Calculated properties

YPtGe₂ (Immm, no. 71), r2SCAN structure, axes a < b < c / HSE06 / ballistic conductance per unit area across the (111) plane 0.322 ×10¹⁵ S/m²
amorphous In-Zn-O with In:Zn = 1:2, O atom (of a hydroxyl; neighbours Zn at 2.04 Å (which has 4 O), In at 2.17 Å (6 O), In at 2.24 Å (5 O); H at 0.979 Å; 0.98 Å from the defect) at interstitial H (charge +1; as a hydroxyl; nearest metals Zn at 2.5 Å, In at 2.5 Å, In at 2.7 Å, In at 2.7 Å and In at 2.8 Å) / r2SCAN with half a core hole (remark: such values missed their lab check; a learned potential made the glass) / defect-induced shift of the same atom's O K-edge onset 2.34 eV / shift in the center of gravity of the O K-edge absorption relative to the same atom without the defect 1.59 eV
surface-bound N atom on a slab of NiSi(010) with Ni and Si in the top layer, axes b < a < c, the most weakly bound atom of an adsorbed layer of 10.4 N atoms/nm² (6 per cell), with the others left on the surface, most stable site / rev-vdW-DF2 / N local vibrational mode (LVM) frequency, lowest of three, host frozen 407 1/cm / ν_mid(N) (middle of 3 modes, fixed host) 626 1/cm / N vibrational frequency (highest of three modes, frozen lattice) 765 1/cm
reaction Ru(cymene)(tmm)* → Ru(cymene)* + tmm* on Ru(0001) precovered with 10.1 H per nm², 1.59 nm² cell, cymene: p-cymene, tmm: trimethylenemethane / harmonic transition-state theory on rev-vdW-DF2 (remark: this method missed its lab check on clean surfaces' barriers; the search may have missed a lower arrangement of the layer; the path may rise further; only an estimate, as no saddle converged; may be too fast, as any rise to the separated fragments isn't counted) / log10 of the rate constant of the forward reaction in s⁻¹ at 200 °C 10.3 / log10 of the rate constant of the forward reaction in s⁻¹ at 300 °C 10.8 / log10 of the rate constant of the forward reaction in s⁻¹ at 400 °C 11.1
wurtzite AlN with Li on 4.17% of the cation sites and Si on 8.33% of the cation sites, stress-free, one quasi-random Al42Si4Li2N48 cell, uniform polarization reversal through the layered hexagonal structure / r2SCAN+rVV10 / volume per cation at the transition state 19.35 Å^3 / c/a (TS) 1.289 / calculated electronic band gap (at the transition state) 3.8 eV
OH/H co-terminated Ge(100)-(2×1), one of each per dimer, OH aligned on one side of the row, recoil ejection of GeH from the surface, kick along the outward normal to the group GeH as a whole, which has 3 Ge-Ge bonds to the surface and whose Ge lies 2.12 Å below the highest atom, 1.28 nm² cell at 0 K, one trajectory after a recoil of 8.223 eV / r2SCAN molecular dynamics / increase in potential energy at t = 11.8 fs 0.89 eV / increase in potential energy at t = 23.8 fs 2.60 eV / increase in potential energy at t = 38.8 fs 4.21 eV / increase in potential energy at t = 55.3 fs 4.89 eV / increase in potential energy at t = 75.67 fs 4.84 eV / increase in potential energy at t = 98.26 fs 5.42 eV
H₂O(a) + O(a) → 2 OH(a) step at the NiAl(100) surface terminated by Al atoms / harmonic transition-state theory on rev-vdW-DF2 (remark: this method missed its lab check on barriers; no saddle, as the path falls straight to the products) / log₁₀(k_1/s⁻¹), forward step, per site with θ = 1 for each adsorbed reactant, T = 200 °C 12.4 / log₁₀(k_1/s⁻¹), forward step, per site with θ = 1 for each adsorbed reactant, T = 300 °C 12.5 / log₁₀(k_1/s⁻¹), forward step, per site with θ = 1 for each adsorbed reactant, T = 400 °C 12.6 / log₁₀(k_−1/s⁻¹), reverse step, per site with θ = 1 for each reacting adsorbate, T = 300 °C 3.7
bare β-Ga₂O₃(010) slab, etch step *OH + *OH → *O + H2O(g) (H2O forming from OH and a neighbouring OH; once the site has reacted with 2 HCl), 1.37 nm² cell / rev-vdW-DF2//r2SCAN+rVV10 (remark: not checked against measurements; other bonds change too; the initial surface may have a lower form; the surface is metastable, as it has a lower form) / reaction energy (to the separated products, at the best site found) 2.05 eV
gaseous SnBrI3, name: bromotriiodotin / G0W0@ωB97X-D3(BJ)//ωB97X-D3(BJ) / E_B of occupied level 1 (numbered from the HOMO, degenerate levels grouped) 10.1 eV
a-InGaZnO (In:Ga:Zn = 1:4:1), Ga atom (neighbours O at 1.84, 1.86 and 1.86 Å; nearest metal Ga at 2.66 Å; 1.75 Å from the defect) with the most spin in its sphere at an O vacancy with one H 3.0 Å away (charge 0; as a hydroxyl; the missing O was bonded to 1 In and 2 Ga; the metals nearest to the vacant site are Ga at 1.4 Å, In at 1.7 Å, Ga at 1.7 Å, Ga at 3.3 Å and Ga at 3.4 Å) / r2SCAN (remark: a learned potential made the glass; it may ionize in a larger cell) / spin-up minus spin-down s-electron count in the atomic PAW sphere 0.088 electrons / l = 1 projected spin population in the atom's PAW augmentation sphere 0.070 electrons / net spin of d character in the atom's projector augmented-wave sphere 0.006 electrons
Rh(CH₂CHCH₂)(CO)₂* → Rh(CO)₂* + CH₂CHCH₂* on NH-precovered Rh(211) (7.5 NH/nm²), 1.07 nm² cell / harmonic transition-state theory on RPBE//rev-vdW-DF2 (remark: the layer rearranges into a higher form than its reference, and a lower one may exist; may be too fast, as any rise to the separated fragments isn't counted) / log10 of the rate constant of the forward reaction in s⁻¹ at 200 °C 10.0 / log10 of the rate constant of the forward reaction in s⁻¹ at 300 °C 10.6 / log10 of the rate constant of the forward reaction in s⁻¹ at 400 °C 11.0 / log10(reaction probability per collision from the gas) at 300 °C, site blocking by the layer ignored -9.5
reaction AlH3(N(CH3)3)* → AlH3* + N(CH3)3* on Mo(110) precovered with 2.3 acac per nm², 1.75 nm² cell, acac: acetylacetonate / optB88-vdW//rev-vdW-DF2 (remark: the same calculation in rev-vdW-DF2 missed its lab check on clean surfaces' barriers; it may split as it lands; the layer has a lower arrangement that the search missed; only an estimate, as no saddle converged) / activation barrier relative to the adsorbed reactant 1.40 eV
amorphous In-Ga-Zn oxide (In:Ga:Zn = 4:1:1), O atom (of those within 4 Å) whose 1s level changes most at an O vacancy (charge 0) / r2SCAN (remark: such values missed their lab check; a learned potential made the glass; some sites may ionize in a larger cell; some sites aren't minima in HSE06; some sites include a lasting rearrangement of the glass) / ¹⁷O NMR quadrupolar coupling magnitude abs(C_Q), averaged over 25 sites 3.58 MHz / minimum magnitude of the ¹⁷O quadrupolar coupling constant C_Q over 25 sites 0.96 MHz / maximum magnitude of the ¹⁷O quadrupolar coupling constant C_Q over 25 sites 5.97 MHz / site-to-site variation in the absolute ¹⁷O quadrupole coupling constant C_Q (1σ, 25 sites) 1.44 MHz / average absolute ¹⁷O quadrupole coupling constant C_Q for the 4 sites where O is bonded to 2 In and 1 Ga 4.46 MHz / average absolute ¹⁷O quadrupole coupling constant C_Q for the 3 sites where O is bonded to 2 In and 1 Zn 5.19 MHz
bare TiN(100), one impact of a neutral 50 eV Ar atom, incident at 55° from the normal, on a line that passes 1.89 Å from N at the top and 1.72 Å from Ti 0.2 Å below the top, slab at 0 K, depths below the host's highest atom, negative above it / r2SCAN molecular dynamics (remark: one trajectory, not a mean) / E_kin of the slab at 146.4 fs 11.67 eV / E_kin of the slab at 228.9 fs 7.24 eV
InP (indium monophosphide), Laᵢ migration, path: the lowest for long-range travel, charge +3 / r2SCAN (remark: a rival form or path lies close; this method missed its lab check) / lowest eigenvalue of the saddle-point elastic dipole tensor relative to the orientation-averaged ground state (positive for lattice expansion) -5.0 eV / intermediate principal value of the saddle-point elastic dipole tensor relative to the orientation-averaged ground state (positive = expansive) -2.3 eV / max. principal value of the migration dipole tensor, transition state minus orientational average of the ground state (> 0 for expansion) -0.4 eV
amorphous Ga-Zn oxide (Ga:Zn = 5:1), O atom (bonded to 3 Ga; 3.09 Å from the defect) at an O vacancy (charge 0; the missing O was bonded to 2 Ga and 1 Zn; nearest metals Ga at 1.6 Å, Ga at 1.6 Å, Zn at 2.3 Å, Ga at 2.9 Å and Ga at 3.2 Å) / r2SCAN (remark: such values missed their lab check; a learned potential made the glass) / ¹⁷O QCC (C_Q) 5.44 MHz / quadrupolar asymmetry parameter η_Q 0.73
amorphous Al2O3 with 7.2 OH per nm², C atom (in C16H41N4Ta; bonded to N and 3 C) of reacted Ta(NtBu)(NEt2)3 (turned into C16H41N4Ta (with H2 from the slab, on O)), coverage 0.45 per nm² / r2SCAN ΔSCF on r2SCAN+rVV10 geometries (remark: its lab check passed, but had no case like this; one small patch, and a learned potential made the glass; the surface is metastable, as it has a lower form; other products may be lower) / C 1s core-level binding energy (CLBE, from the surface's pre-adsorption vacuum level, aligned to one measured peak) 290.77 eV
quartz (silicon(IV) oxide) (P3₂21, no. 154), (Kᵢ + B_Si) complex, charge +1, spin 1/2, about C1 symmetry, nucleus: O with 1 Si at 1.65 Å and 1 K at 2.44 Å, with the most spin / DD-PBE0 on HSE06 geometries / a_iso(¹⁷O) -50.3 MHz / anisotropic part b of the ¹⁷O hyperfine interaction (A∥ = a_iso + 2b) -137 MHz / ¹⁷O quadrupole coupling constant -16.1 MHz / ∫(ρ↑ − ρ↓) dV over the atom's Voronoi cell 0.938 electrons
SrF₂ (strontium difluoride) (Fm3̄m, no. 225), fluorite-type structure, in tension along [110], other stresses relaxed / PBEsol (remark: past the first instability in r2SCAN) / true stress at 15% tensile strain 9.36 GPa / true stress at 17.5% tensile strain 10.0 GPa / true stress at 20% tensile strain 10.5 GPa / true stress at 22.5% tensile strain 10.7 GPa / true stress at 25% tensile strain 10.8 GPa / true stress at 27.5% tensile strain 10.7 GPa
polar orthorhombic HfO₂ (Pca2₁) with N on 3.12% of anion sites, charge-compensated by vacancies on 1.56% of O sites, (001) film at -2% biaxial strain, Hf32O61N2 cell, uniform polarization reversal with the polar and spacer layers swapping roles / r2SCAN (remark: the same calculation in r2SCAN+rVV10 missed its lab check; real films switch at far lower fields) / intrinsic coercive field for forward switching, from the steepest slope of the energy path 16.9 MV/cm / backward-switching intrinsic E_c, from the steepest gradient of the energy–polarization path 12.5 MV/cm
polar orthorhombic (Pca21) Hf0.5Zr0.5O2 with Y on 12.5% of the cation sites and W on 6.25% of the cation sites, stress-free, one quasi-random Hf13Zr13Y4W2O64 cell, lowest unconstrained path found for polarization reversal in 32 formula units / HSE06 on r2SCAN+rVV10 geometries (remark: not checked against measurements) / barrier height for polarization switching 10.2 meV per formula unit
zinc-blende GaAs (F-43m), O on As's site next to a vacancy of As, net spin 0 μB at charge 0 and 1 μB at charge -1 / HISS (remark: one charge is never the lowest (negative U); the same atoms are lower as another defect; such values missed their lab check) / vertical photoionisation energy for electron release from charge state -1 0.68 eV / E_em^vert (h⁺ capture, initial q = -1) 1.04 eV
Ir(111) at a terrace loading of 8.8 F/nm², etch step *IrF5 + *F → IrF6(g) (the Ir is an adatom, and takes F from the terrace), 1.02 nm² cell / rev-vdW-DF2//r2SCAN+rVV10 (remark: not checked against measurements; the open-shell product is less sure) / reaction energy including product desorption 2.37 eV / energy to desorb the gaseous product from its lowest-energy adsorbed form found 1.80 eV
amorphous In-Ga-O with In:Ga = 1:5, Ga atom (bonded to 4 O; 3.46 Å from the defect) at interstitial H (charge -1; as H on metal; nearest metals Ga at 1.5 Å, In at 2.3 Å, Ga at 2.3 Å, Ga at 3.5 Å and Ga at 3.5 Å) / HSE06 on r2SCAN geometries (remark: such values missed their lab check; a learned potential made the glass; usually not the lowest form at this charge; includes a lasting rearrangement of the glass) / gallium-71 quadrupolar coupling C_Q 18.5 MHz